Simulation summary

Crystal & Space group & System & Method & Result \\
\hline
L12 InPt3 & Pm-3m & +1.2% [001] uniaxial strain & PET-OMat-S (machine-learned potential) & strain energy per atom 0.735 meV atom⁻¹; uniaxial stress (tension positive) 1.210 GPa \\
ordered Sn0.5Si0.5O2 & Cmmm & biaxially strained by -4.5% in the (001) plane & SevenNet-l3i5 (machine-learned potential) & strain energy per atom 41.08 meV atom⁻¹; half-trace of the in-plane stress tensor (compression negative) -13.23 GPa \\
Cs2H2FCl3 & Fmm2 & -2.4% [100] uniaxial strain & LDA & strain energy per atom 0.741 meV atom⁻¹; uniaxial stress (tension positive) -0.387 GPa \\
Ca3Sr3GeO8 & C2/m & biaxially strained by +3% in the (001) plane & rigid-ion Morse (force field) & strain energy per atom 16.46 meV atom⁻¹; half-trace of the in-plane stress tensor (compression negative) 5.261 GPa \\
tetragonal PtS & - & -2.4% biaxial (110) strain at constant perpendicular cell length & SCAN+rVV10 & strain energy per atom 27.70 meV atom⁻¹; half-trace of the in-plane stress tensor (compression negative) -10.69 GPa \\
In2GaN3 & P-3m1 & -1% biaxial strain in the (0001) plane & GGA-PBEsol & strain energy per atom 3.301 meV atom⁻¹; half-trace of the in-plane stress tensor (compression negative) -4.444 GPa \\
w-BN & - & +2.25% shear, axes [11-20] and [1-100] & PET-OMat-S (machine-learned potential) & strain energy per atom 3.538 meV atom⁻¹; stress in shear 8.535 GPa \\
ordered Sr0.5Ca0.5I2 & P2/m & biaxially strained by +1% in the (100) plane & SevenNet-0+D3(BJ) (machine-learned potential) & strain energy per atom 0.713 meV atom⁻¹; half-trace of the in-plane stress tensor (compression negative) 0.273 GPa \\
SnZrRa2O6 & Fm-3m & biaxially strained by -1% in the (001) plane & r²SCAN & strain energy per atom 2.986 meV atom⁻¹; half-trace of the in-plane stress tensor (compression negative) -3.283 GPa \\
hexagonal GaP & - & biaxially strained by +0.75% in the (10-10) plane & LDA & strain energy per atom 1.353 meV atom⁻¹; half-trace of the in-plane stress tensor (compression negative) 1.448 GPa \\
Sn3Ge4C & P3m1 & +1% [0001] uniaxial strain & GGA-PBEsol & strain energy per atom 1.060 meV atom⁻¹; uniaxial stress (tension positive) 1.339 GPa \\
chalcopyrite SnZnAs2 & - & biaxially strained by +1% in the (001) plane & r²SCAN & strain energy per atom 1.446 meV atom⁻¹; half-trace of the in-plane stress tensor (compression negative) 0.913 GPa \\
cubic BAs & - & +1.12% shear, axes [110] and [001] & r²SCAN+rVV10 & strain energy per atom 0.848 meV atom⁻¹; stress in shear 1.773 GPa \\
PtNa2I6 & R-3 & +3% [11-20] uniaxial strain & PET-OMat-S+D3(BJ) (machine-learned potential) & strain energy per atom 1.726 meV atom⁻¹; uniaxial stress (tension positive) 0.565 GPa \\
NbP2 & C2/m & +0.5% biaxial strain in the (001) plane & AM05 & strain energy per atom 0.680 meV atom⁻¹; half-trace of the in-plane stress tensor (compression negative) 1.611 GPa \\
ZnAg2SiS4 & I-4 & +1.6% [110] uniaxial strain & PET-OMat-S (machine-learned potential) & strain energy per atom 1.000 meV atom⁻¹; uniaxial stress (tension positive) 0.955 GPa \\